Computed values

Within HSE06, oxygen-vacancy–fluorine complex near the interface of an amorphous HfO2 film on amorphous In2O3 (0.6 Å into the amorphous In2O3 from interface 1) (remark: one site in one model; shallow levels aren't counted) is found to have a stable charge across the gap of amorphous In2O3 of 1 e.